First-principles data

HISS+SOC run on trigonal La6Cu2SiGeSe14 (No. 143) finished: mixing enthalpy with respect to P63 La3CuSiSe7 and P63 La3CuGeSe7 = 0.143 meV per atom